{"formula": "HfCl4 (hafnium(IV) chloride)", "sg": "P2/c, #13", "case": "+0.75% biaxial strain parallel to (001)", "xc": "LDA", "calculated band gap [eV]": 3.79}
{"formula": "Cr2Nb3N5", "sg": "P-6m2, #187", "xc": "PBE", "calculated band gap [eV]": 0.00}
{"formula": "ZrSnSe4", "sg": "P-4m2, #115", "xc": "PBEsol", "calculated band gap [eV]": 0.00}
{"formula": "PbCdBr4", "case": "two-dimensional structure, isotropic in-plane strain of +1%", "xc": "PBEsol", "calculated band gap [eV]": 2.96}